DFT results

Within r²SCAN + SOC + Boltzmann transport with a constant mean free path, Lu₂Ir₃Si₅ (Ibam) (DFT-r2SCAN optimised structure, c0 < a0 < b0) (remark: not checked against measurements) is found to have a transverse orbital magnetoresistance Δρ/ρ (averaged over three axes, with field times mean free path at 100 T nm) of 3.3 %, a transverse orbital magnetoresistance Δρ/ρ (averaged over three axes, with field times mean free path at 1000 T nm) of 80 %, a longitudinal orbital magnetoresistance Δρ/ρ (averaged over three axes, with field times mean free path at 100 T nm) of 1.5 % and a longitudinal orbital magnetoresistance Δρ/ρ (averaged over three axes, with field times mean free path at 1000 T nm) of 25 %. the binding of neutral C₆H₆O₂ to [WO(C₆H₄O₂)(OH)₂(H₂O)] in water yielding [WO(C₆H₄O₂)(C₆H₅O₂)(OH)] and 2 H₂O (ligand, in any protonation state: catecholate) was studied in r²SCAN-D4/SMD//B3LYP-D4 with no outer waters (remark: not checked against measurements, and ωB97M-V/SMD's mean absolute error on binding constants is 8.1 log units), where its log10 of the equilibrium constant at 25 °C equals 0.3.